First-principles data

compound & symmetry & case & functional & remark & result \\
\hline
HfInBiSe & P$\bar{3}$m1 & - & r2SCAN+rVV10 & - & mean atomic volume 27.7 A^3/atom \\
MnAuSb & F$\bar{4}$3m & - & r2SCAN+rVV10 & - & D$_{calc}$ 9.54 g/cm^3; E$_{coh}$ per atom 3.53 eV/atom; density of states at the Fermi level 0.06 per eV per atom \\
Mn$_2$Co$_4$B$_3$ & Pmma & double counting: fixed, bands: r2scan, kelvin: 600 & r2SCAN+DMFT at 600 K with a fixed double counting & - & relative DMFT spectral weight of the magnetic ions at the poorer gap edge (taken as 0 for no gap or a gap set by a wide band) 0.00 % \\
NiAs$_2$S$_4$ & C2/m & - & r2SCAN+rVV10 & - & D$_{calc}$ 3.94 g/cm^3; energy above the convex hull of competing phases 54 meV/atom; E$_{coh}$ per atom 3.57 eV/atom \\
Ca$_2$Cu$_3$Mn$_3$Tc$_8$O$_{24}$ & Pmmm & - & r2SCAN+U & - & mean atomic volume 10.8 A^3/atom \\
hexagonal Sb$_2$Te & - & - & r2SCAN+rVV10 & - & magnetic moment per atom 0.00 μ_B/atom \\
NiIn$_2$O$_5$ & P2$_1$/c & - & r2SCAN+U & - & mean atomic volume 11.6 A^3/atom \\
CaThAu$_2$Sn$_2$ & P$\bar{4}$m2 & - & r2SCAN & - & mean atomic volume 26.6 A^3/atom \\
InGe & P2$_1$/m & - & r2SCAN & - & mean atomic volume 25.2 A^3/atom \\
LaZnPO & P4/nmm & - & r2SCAN & - & ΔE for loss of Zn as a solid 0.67 eV per Zn atom; first-step mass loss due to Zn release 26.0 % \\
Pd$_3$B & P6$_3$22 & - & r2SCAN & - & heat of formation -0.25 eV/atom \\
CoNi$_2$Zn$_2$P$_2$S$_2$ & R3m & - & r2SCAN+rVV10 & the magnetic order is undecided & highest magnetic moment on any atom 0.86 Bohr magnetons; saturation magnetisation μ_0M_s 0.08 T; absolute DOS spin polarization at E$_F$ 23 %; E(lowest non-FM order) − E(FM) 0.0 meV per magnetic atom \\
NaLi$_3$Hf$_2$S$_6$ & C2/m & without spin polarization & r2SCAN & - & computed electronic band gap 2.59 eV \\
ScRh$_3$O$_6$ & R$\bar{3}$ & - & r2SCAN & - & magnetic moment per atom 0.00 μ_B/atom \\
BiWO$_4$ & P2/c & - & r2SCAN+U & - & highest magnetic moment on any atom 0.40 Bohr magnetons; saturation magnetisation μ_0M_s 0.00 T; E(lowest non-FM order) − E(FM) -12.5 meV per magnetic atom \\
Mg$_2$Cr$_5$C$_3$ & R$\bar{3}$m & - & r2SCAN & - & mean atomic volume 12.5 A^3/atom \\
TiTa$_7$Fe$_4$Ir$_6$Sn$_8$ & Pmm2 & - & r2SCAN & - & shear modulus μ 80 GPa; elastic modulus 210 GPa \\
Mo$_2$O$_2$BrCl$_5$ & Pc & - & PBEsol+DMFT at 600 K, paramagnetic & - & largest single-axis instantaneous local moment from dynamical mean-field theory 1.73 Bohr magnetons; DMFT long-time local moment along one axis in the paramagnetic state, maximum over sites 0.89 Bohr magnetons; paramagnetic DFT+DMFT gap 0.4 eV \\
TlCu$_3$Ti$_2$S$_5$ & Cmcm & double counting: fixed, bands: r2scan, kelvin: 600 & r2SCAN+DMFT at 600 K with a fixed double counting, paramagnetic & - & gap in the paramagnetic DMFT spectral function 0.0 eV; DMFT long-time local moment along one axis in the paramagnetic state, maximum over sites 0.85 Bohr magnetons; largest single-axis instantaneous local moment from dynamical mean-field theory 1.58 Bohr magnetons \\
Zr$_3$RuB$_4$ & Pmmm & - & r2SCAN & - & bulk modulus 224 GPa \\
LaCo$_2$AlO$_5$ & P1 & - & r2SCAN+U & - & D$_{calc}$ 6.02 g/cm^3; energy above the convex hull of competing phases 76 meV/atom \\
CrHf$_2$N$_2$ & I4/mmm & - & r2SCAN & - & D$_{calc}$ 11.88 g/cm^3; E$_{coh}$ per atom 6.63 eV/atom; density of states at the Fermi level 0.232 per eV per atom \\
Sr$_2$RuIO$_6$ & P2$_1$/c & - & r2SCAN & - & computed electronic band gap 1.14 eV \\
In$_3$Ga$_2$Sb$_5$ & Cmc2$_1$ & - & r2SCAN+rVV10 & - & D$_{calc}$ 5.67 g/cm^3; energy above the convex hull of competing phases 15 meV/atom; E$_{coh}$ per atom 2.99 eV/atom \\